{"formula": "am-Ga2O3", "case": "Ga atom (bonded to 4 O; 3.51 Å from the defect) at interstitial H (charge +1; as a hydroxyl; nearest metals Ga at 2.4 Å, Ga at 2.5 Å, Ga at 2.8 Å, Ga at 3.3 Å and Ga at 3.3 Å)", "xc": "DFT-r2SCAN", "remark": "not checked against measurements; a learned potential made the glass; includes a lasting rearrangement of the glass; without the cell's charged background, about 0.2 eV higher per unit of positive charge; with the core hole its sign may differ", "initial-state Ga 1s core-level binding energy shift relative to the Ga average in the defect-free film [eV]": 0.31, "initial-state gallium 1s core-electron binding energy minus that of the same atom without the defect [eV]": 0.03}
{"formula": "the gas-phase dissociation SiF4(NHMe2)⁺ (in loosely held pieces) → SiF3(NHMe2) + F⁺", "xc": "ωB97M-V//ωB97X-D3(BJ)", "remark": "not checked against measurements", "dissociation energy (T = 0 K) [eV]": 15.75}
{"formula": "wurtzite Al0.67Sc0.33N with La on 16.7% of the cation sites", "case": "(0001) film at -3% biaxial strain, one quasi-random Al24Sc16La8N48 cell", "xc": "DFT-r2SCAN", "remark": "not checked against measurements", "a-axis lattice constant [angstrom]": 3.320, "c [angstrom]": 5.362}
{"formula": "dissociation of adsorbed OH into H and O adatoms on Si-terminated PtSi(011) (lattice constants b < a < c)", "xc": "harmonic transition-state theory on rev-vdW-DF2", "remark": "this method missed its lab check on barriers; the surface itself rearranges", "log10 of the site-normalized backward rate constant in s⁻¹ at unit coverages, 300 °C": 3.7}
{"formula": "ZrO2 in the tetragonal P42/nmc structure with La replacing 6.25% of the cations and H replacing 3.12% of the anions", "case": "no applied stress, one SQS realization with cell contents Zr30La2O62H2", "xc": "r²SCAN+rVV10", "mean Bader charge on La atoms [e]": 2.14, "mean Bader charge on Zr atoms [e]": 2.69, "mean Bader charge on O atoms [e]": -1.35, "mean Bader charge on H atoms [e]": -0.61}
{"formula": "densified amorphous SiO2", "case": "one Xe atom, at one cell's bottleneck, in a ring of 9 Si and 9 O atoms, centred 1.64 Å from the nearest atom of the undisturbed glass, closest contact Xe to O 2.68 Å", "xc": "transition-state theory on r²SCAN+rVV10", "remark": "not checked against measurements; the glass is a bond-switching model; uncertain by an order of magnitude or more; a real film may be far more permeable", "log10 of that cell's dilute-gas permeability in mol/(m s Pa) at 25 °C": -90.8, "log10 of that cell's dilute-gas permeability in mol/(m s Pa) at 200 °C": -62.6, "log10 of that cell's dilute-gas permeability in mol/(m s Pa) at 400 °C": -48.4, "log10 of that cell's dilute-gas permeability in mol/(m s Pa) at 900 °C": -33.9}
{"formula": "α-Al2O3", "case": "As_Al center, charge -3, spin 1/2, about C1 symmetry, nucleus: O with 3 Al at 1.77 to 1.91 Å and 1 As at 2.01 Å, 2.01 Å from the atom with the most spin", "xc": "DFT-HSE06", "remark": "this charge is never the stable one", "site-projected net spin of p character (PAW sphere) [electrons]": 0.029}
{"formula": "bare m-HfO2(-111) surface", "case": "surface O atom (bonded to Hf, and to W of the adsorbate; 0.6 Å above the adsorbate-free surface's top heavy atom) beside reacted WF6 (split into F5W (on Hf and O) and F (on Hf)), coverage 0.76 × 10¹⁴ cm⁻²", "xc": "r²SCAN ΔSCF on r²SCAN+rVV10 geometries", "remark": "its lab check passed, but had no case like this; other products may be lower", "O 1s BE (vs. E_vac of the adsorbate-free surface, one-point calibration to experiment) [eV]": 536.02, "O 1s binding energy shift relative to the substrate peak [eV]": 0.54, "initial-state part of BE(O 1s) − BE(substrate O 1s) [eV]": 0.45, "final-state (screening) contribution to the O 1s binding energy shift from the substrate line [eV]": 0.09}
{"formula": "amorphous In-Ga-O with In:Ga = 2:1", "case": "O atom (bonded to 1 In and 2 Ga; 2.81 Å from the defect) at interstitial H (charge -1; as H on metal; nearest metals In at 1.9 Å, Ga at 2.4 Å, In at 2.6 Å, Ga at 2.9 Å and In at 3.0 Å)", "xc": "HSE06 on r²SCAN geometries", "remark": "such values missed their lab check; a learned potential made the glass; usually not the lowest form at this charge", "¹⁷O quadrupole coupling C_Q (eQV_zz/h) [MHz]": -4.69}
{"formula": "gas-phase reaction Sr(OtBu)2 → Sr(OtBu) + OtBu", "xc": "PBE0-D3(BJ)", "remark": "not checked against measurements", "bond strength as the dissociation enthalpy at T = 298 K [kJ mol⁻¹]": 363.6, "ΔS_rxn at 298 K and 1 bar [J/(mol K)]": 147}
{"formula": "amorphous Ta2O5 with 4.7 OH per nm²", "case": "reaction Ru(EtCp)(NC4H4) → RuC11H13N(H)* (in which the surface's O-H bond parts, with what it took from the surface in brackets; Ru(EtCp)(NC4H4) = (ethylcyclopentadienyl)(pyrrolyl)ruthenium), 1.27 nm² cell, gas at 10 Pa", "xc": "transition-state theory on HSE06-D3(BJ)//r²SCAN+rVV10", "remark": "r2SCAN+rVV10 missed its lab check on sticking probabilities; no saddle was found; one patch of a glass that a learned potential made; the path is probably at a poor site; the product can fall back, so it assumes a further step that takes 1 s; the slab has a lower form", "log10 of the net rate per site in s⁻¹ at 150 °C, ignoring competing reactions": -3.2, "log10 of the net rate per site in s⁻¹ at 250 °C, ignoring competing reactions": -2.7, "log10 of the net rate per site in s⁻¹ at 350 °C, ignoring competing reactions": -2.4, "log10 of the net rate per site in s⁻¹ at 450 °C, ignoring competing reactions": -2.7}
{"formula": "rutile TiO2", "case": "Gd_Ti center", "xc": "DD-RSH-CAM", "remark": "this method missed its lab check", "q_max (stable charge states) [e]": 1, "q_min (lowest stable charge state) [e]": -1}
{"formula": "cubic Mo3Si", "sg": "Pm-3n", "case": "P_Si center", "xc": "DFT-r2SCAN", "remark": "not checked against measurements", "defect formation energy relative to the lowest-energy P site at the Mo-rich limit where a native defect becomes spontaneous [eV]": 0.00, "defect formation energy relative to the lowest-energy P site at the Si-rich limit where a native defect becomes spontaneous [eV]": 0.59, "relative formation energy of P (most stable site = 0) at chemical potentials midway between the two limits [eV]": 0.00}
{"formula": "Zr(NMe2)4 adsorbed on 4H-SiC(0001), with one OH on each top Si atom", "case": "molecular adsorbate, areal density 1.02 nm⁻²", "xc": "r²SCAN+rVV10", "remark": "an idealized termination; at best metastable, as a reacted form is lower in r2SCAN+rVV10", "d_min(Zr_ads-O_surf) [angstrom]": 2.57, "min. d(H···N), H-bond with surface O-H as the donor [angstrom]": 1.57, "largest change in Zr-N bond length on adsorption [angstrom]": 0.086, "largest change in C-N bond length on adsorption [angstrom]": 0.018, "largest change in C-H bond length on adsorption [angstrom]": -0.010}
{"formula": "amorphous In-Zn-O with In:Zn = 1:1", "case": "In atom (bonded to 5 O; 2.87 Å from the defect) at interstitial H (charge -1; as H on metal; nearest metals In at 2.0 Å, In at 2.0 Å, Zn at 2.8 Å, In at 2.9 Å and In at 3.8 Å)", "xc": "DFT-r2SCAN", "remark": "such values missed their lab check, which had only other elements; a learned potential made the glass; usually not the lowest form at this charge", "C_Q (e²qQ/h) of ¹¹⁵In [MHz]": -140, "EFG asymmetry parameter η": 0.42}
{"formula": "amorphous indium gallium zinc oxide with an atomic ratio of In:Ga:Zn = 1:2:1", "case": "O atom (bonded to 1 In and 2 Ga; 3.47 Å from the defect) at an O vacancy (charge 0; the missing O was bonded to 1 In, 2 Ga and 1 Zn; nearest metals Ga at 1.6 Å, In at 1.7 Å, Ga at 2.1 Å, Zn at 2.5 Å and Zn at 3.6 Å)", "xc": "DFT-r2SCAN", "remark": "not checked against measurements; a learned potential made the glass; with the core hole its sign may differ", "initial-state O 1s core-level binding energy shift relative to the O average in the defect-free film [eV]": 0.45, "initial-state oxygen 1s core-electron binding energy minus that of the same atom without the defect [eV]": 0.13}